Q: What does r2SCAN give for CaMg5As4 in P-3m1?
A: The electron DOS mass mde is 1.7 m_e, the effective density of states for electrons at T = 300 K is 5.7e+19 per cm³, the energy separation between the two lowest conduction bands is 0.16 eV, the mh is 0.36 m_e, the density-of-states mass md* for holes is 0.55 m_e and the effective valence band density of states (300 K) is 1e+19 per cm³.

Task: estimate the r2SCAN+rVV10 result for tetragonal Y5CoTe4 in I4/m, no. 87.
Answer: mean Y Bader volume 17.4 Å^3, mean Co Bader volume 32.9 Å^3 and mean Te Bader volume 40.9 Å^3

Q: What does r2SCAN give for orthorhombic CePdSn in Pnma, no. 62?
A: The bare conduction-electron plasma energy Ep is 2.10 eV, the minimum unscreened ħω_p over polarizations is 1.90 eV, the lowest volume plasmon energy Ep is 13.01 eV, the solar absorptance αs (opaque) is 50 %, the T_vis of a 10 nm film is 31 % and the width of the photon-energy range with hyperbolic dispersion is 0.00 eV.

Task: estimate the r2SCAN result for orthorhombic MoIrPt in Imm2, no. 44.
Answer: incompressibility 314 GPa